{"compound": "monoclinic zirconium(IV) oxide", "system": "C_O-Ge_Zr associate, charge -1, spin 1/2, on the O site with 4 Zr at a mean 2.21 Å, about C1 symmetry, nucleus: Zr with 6 O at 2.07 to 2.29 Å and 1 C at 2.50 Å, 2.5 Å from the atom with the most spin", "method": "r2SCAN on HSE06 geometries", "remark": "this charge is never the stable one; the isotropic part is numerically unsure by about 3 MHz; the isotropic part lacks core polarization; in a test radical the isotropic part was over 25% off the all-electron value", "⁹¹Zr isotropic hyperfine coupling constant [MHz]": -5.32}
{"compound": "wurtzite Zn0.67Mg0.33O doped with 4.17% Be on the cation sites", "system": "zero stress, one Zn30Mg16Be2O48 SQS supercell, coherent switching path through the planar layered-hexagonal structure", "method": "r2SCAN+rVV10", "transition-state cell volume normalised by the number of cation sites [Å3]": 22.05, "lattice parameter ratio c/a of the transition-state structure": 1.321, "theoretical band-gap energy (at the transition state) [eV]": 2.14}
{"compound": "Si(100)-(2×1), with one H on each dimer atom", "system": "reaction Si-H* + Al2Me6 → Si-Al2Me5* + CH4 (ligand exchange on a hydrogen-ended surface), 1.18 nm² cell", "method": "r2SCAN+rVV10", "change in the supercell dipole moment along the outward surface normal from the pre-reaction surface to the TS [e Å]": 0.53, "q_Hirshfeld(reacting Si) at the TS [e]": -0.02, "q_Hirshfeld(reacting H) at the TS [e]": 0.00, "q_Hirshfeld(reacting Al) at the TS [e]": 0.43, "Δμz per cell (z outward, surface after the step minus surface before, any gaseous product removed) [e Å]": 0.23}
{"compound": "indium monophosphide", "space_group": "F-43m", "system": "In-site Mn at the (111) ISF, q = -1", "method": "r2SCAN (VASP)", "net atomic charge of Mn from Bader analysis, site nearest the fault plane [e]": 1.0, "d_min(Mn–P) at the site closest to the fault plane [Å]": 2.462, "off-site shift Δr(Mn) at the site closest to the fault [Å]": 0.01, "Bader charge on Mn in the bulk-like region far from the fault [e]": 1.0, "shortest nearest-neighbour distance d(Mn–P) at a site remote from the fault [Å]": 2.459, "off-site shift Δr(Mn) at a site remote from the fault [Å]": 0.01}
{"compound": "F on O's site in amorphous In-Zn oxide (In:Zn = 1:5)", "method": "HISS", "remark": "a learned potential made the glass; not checked against measurements; some of its traps are shallow in r2SCAN, and may ionise in a larger cell", "transition energy E(+1/-1), standard deviation over sites [eV]": 0.38}
{"compound": "amorphous In-Ga oxide (In:Ga = 1:5)", "system": "O atom (bonded to 3 Ga at 1.84 to 2.15 Å), defect-free, quenched sample 4", "method": "LAK on r2SCAN geometries", "remark": "such values missed their lab check; a learned potential made the glass", "oxygen-17 quadrupolar coupling C_Q [MHz]": 5.18}
{"compound": "gallium monoarsenide", "space_group": "F-43m", "system": "ordered alloy with Bi substituting for 1 of 8 As atoms, charge-neutral Ga8As7Bi cell with F-43m symmetry, under [111] uniaxial tensile stress, remaining stresses zero", "method": "r2SCAN meta-GGA", "stored elastic energy at 15% elongation [meV/atom]": 160.9, "stored elastic energy at 16.2% elongation [meV/atom]": 181.4, "stored elastic energy at 17.5% elongation [meV/atom]": 200.9}
{"compound": "Co(CH2N5)(OH)(H2O)4⁺ (aq)", "system": "octahedral, singlet, ligand bound by 1 ring N; ligand, in any protonation state: 5-aminotetrazolate", "method": "ωB97M-V/SMD//B3LYP-D4 with 12 explicit outer waters", "net intrinsic atomic orbital charge of the outer-sphere water molecules [e]": 0.27}
{"compound": "single molybdenum adatom on the (111) surface of iridium with quarter-monolayer carbon coverage", "method": "r2SCAN+rVV10", "remark": "this method missed its lab check on metal adatoms; the added element's arrangement is assumed", "adsorption energy relative to the free atom (negative = bound) [eV]": -6.745}
{"compound": "short-circuited TaN(111)/Pca2_1-Hf0.5Zr0.5O2(001)/TaN(111) heterostructure with each electrode terminated by its Ta plane", "system": "8 cation layers thick, ordered alloy, rock-salt TaN strained to match the film, abrupt interfaces, single domain, polarization referenced to cubic fluorite, 1/2 extra O per outermost cation at the top interface, polarization pointing toward that interface", "method": "r2SCAN+rVV10", "remark": "not checked against measurements; an electrode reconstructed; an electrode reconstructed in the reference capacitor", "Δ(E_CBM − EF) at the top interface relative to the stoichiometric termination [eV]": -0.76}
{"compound": "dissociation of adsorbed Al(CH3CH(CH2)CH3)(Cp) into adsorbed Al(CH3CH(CH2)CH3) and adsorbed Cp on the Al/Ru-terminated RuAl(110) surface", "method": "harmonic transition-state theory on rev-vdW-DF2", "remark": "this method missed its lab check on barriers; an adsorbate's ring lies on the surface, and has nearly left its metal", "log10 of the rate constant of the forward reaction in s⁻¹ at 200 °C": 11.9, "log10 of the rate constant of the forward reaction in s⁻¹ at 300 °C": 12.2, "log10 of the rate constant of the forward reaction in s⁻¹ at 400 °C": 12.3}
{"compound": "bare InAs(110)", "system": "reaction NH3 → NH2* + H* (dissociative adsorption), 1.57 nm² cell", "method": "transition-state theory on RPBE//r2SCAN+rVV10", "remark": "r2SCAN+rVV10 missed its lab check on barriers", "log10 of the rate coefficient in s⁻¹ for crossing the barrier out of the adsorbed state at 400 °C": -0.5}
{"compound": "niobium disilicide", "space_group": "P6_222", "system": "sodium diffusion by exchange with a vacancy, on the Si sublattice, in a pair with one Si vacancy", "method": "PBEsol on r2SCAN geometries", "remark": "not checked against measurements", "impurity–vacancy binding energy (positive if attractive) [eV]": 0.70}
{"compound": "pristine (001) facet of m-HfO2", "system": "C atom (in C5HF6O2; bonded to 3 F and C; C-F 1.34 to 1.35 Å, C-C 1.51 Å) of reacted hexafluoroacetylacetone (enol) (split into C5HF6O2 (on Hf and O) and H (on O)), at a coverage of 0.95/nm²", "method": "HSE06 ΔSCF on r2SCAN+rVV10 geometries", "remark": "its lab check passed, but had no case like this; the surface is metastable, as it has a lower form; other products may be lower", "C 1s binding energy (referenced to the vacuum level of the adsorbate-free surface, calibrated to one measured line) [eV]": 297.23}
{"compound": "one Mn adatom at the triangular-microfaceted B step of the Ru(0001) surface", "method": "r2SCAN+rVV10", "remark": "this method missed its lab check on metal adatoms; the program warned about an electronic state; the slab's magnetism may be an artefact", "adsorption energy at the base of the step, with respect to an isolated atom (negative means binding) [eV]": -4.074}
{"compound": "reactant complex of the gas-phase ligand exchange Ru(EtCp)(dmpd) + AlCl3 → Ru(EtCp)Cl + Al(dmpd)Cl2", "system": "singlet; dmpd: 2,4-dimethylpentadienyl", "method": "PW6B95-D3(BJ)//ωB97X-D3(BJ)", "remark": "not checked against measurements", "enthalpy change from the free reactants at 298 K [kJ/mol]": -141.0}
{"compound": "borophosphosilicate glass with three B and two P to 14 Si (modelled as Si28B6P4O75)", "system": "reaction Si-O + HBr → Si-Br + H-O of one molecule with one Si-O bond, at one 1.62 Å bond picked for a low transition state, with the attacked Si bonded to 4 O, and the leaving O to 2 Si at an angle of 137° to the bond, with the molecule beside it, before it reacts", "method": "r2SCAN+rVV10", "remark": "the glass is a bond-switching model", "atoms-in-molecules (AIM) charge on the Si undergoing attack [e]": 3.27, "atoms-in-molecules (AIM) net charge of the leaving oxygen [e]": -1.63, "Bader effective charge of the Br atom originating from the molecule [e]": -0.18, "QTAIM charge of the transferred H atom [e]": 0.19}
{"compound": "Si3N4(0001) (β phase, OH: 6.0 nm⁻², NH: 6.0 nm⁻²)", "system": "N atom (in C10H31N5Ta, which has no bond to the surface; bonded to 2 C and Ta; one of 4 alike) of reacted Ta(NMe2)5 (turned into C10H31N5Ta (with H from the slab, with no bond to the surface)), at a coverage of 0.67/nm²", "method": "r2SCAN on r2SCAN+rVV10 geometries", "remark": "the surface is metastable, as it has a lower form; other products may be lower", "Bader charge on N in the ground state [e]": -1.28, "N Bader charge (core-hole state, incl. hole charge) [e]": -1.20, "Bader electrons gained by the adsorbate upon core-hole creation (overestimates the charge transfer)": 0.06, "spread of initial-state N 1s binding-energy shifts over like sites (maximum minus minimum) [eV]": 0.41}
{"compound": "indium gallium oxide (amorphous, 1 In per 1 Ga)", "system": "O atom (bonded to 2 In and 1 Ga at 1.85 to 2.16 Å), pristine, quenched model 7", "method": "LAK on r2SCAN geometries", "remark": "such values missed their lab check; a learned potential made the glass", "oxygen-17 quadrupolar coupling C_Q [MHz]": 5.34}
{"compound": "diffusion of the pair of substitutional Sb and a vacancy on Si sites along the Σ5 (310)[001] symmetric tilt grain boundary in fluorite NiSi2", "method": "r2SCAN meta-GGA", "remark": "not checked against measurements; a lower path may exist", "[001] migration barrier [eV]": 1.89, "[1-30] migration barrier [eV]": 2.13, "lowest activation energy for migration along the boundary minus that in the bulk [eV]": 0.30, "migration barrier in the easiest direction minus the bulk's, plus the segregation energy [eV]": -0.41}
{"compound": "molybdenum", "space_group": "Im-3m", "system": "C-N interstitial pair, periodic simulation cell of 108 sites", "method": "RPBE on rescaled r2SCAN geometries", "remark": "not checked against measurements; the interaction reaches far, so further shells and periodic images may matter", "binding energy Eb in the most energetically favorable arrangement identified (positive values indicate attraction) [eV]": 0.343}
{"compound": "(Sr, Nb)-codoped t-HfO2 (P42/nmc) with dopants on 3.12% and 6.25% of cation sites, respectively", "system": "zero stress, one Hf29Nb2SrO64 special quasirandom structure (SQS)", "method": "r2SCAN meta-GGA", "remark": "not checked against measurements; the tetragonal cell is distorted, and is tetragonal only on average", "mean high-frequency relative permittivity": 4.81}
{"compound": "amorphous In-Zn oxide (In:Zn = 1:2)", "system": "Zn atom (bonded to 4 O at 1.96 to 2.02 Å), defect-free, quenched sample 6", "method": "LAK on r2SCAN geometries", "remark": "such values missed their lab check; a learned potential made the glass", "⁶⁷Zn quadrupolar coupling constant C_Q [MHz]": 28.1}
{"compound": "Zn2SnO4 (P4122) doped to 1.5×10²¹ cm⁻³ with Si on the Zn sublattice (6.25% of sites)", "system": "neutral impurity under periodic boundary conditions, site surrounded by 4 O, site-symmetry group 2, cell held at the undoped r2SCAN lattice, without spin-orbit coupling", "method": "LAK on r2SCAN geometries", "remark": "the same calculation in HSE06 missed its lab check; another form is close in energy, and other methods may prefer it", "Burstein–Moss shift of the undoped host at the same electron concentration in the rigid-band approximation [eV]": 1.902, "optical mass m_opt of the unperturbed host bands filled to the same electron concentration [mₑ]": 0.575, "unscreened plasma energy Ep for an equal density of conduction electrons in the frozen band structure of the undoped crystal [eV]": 2.72}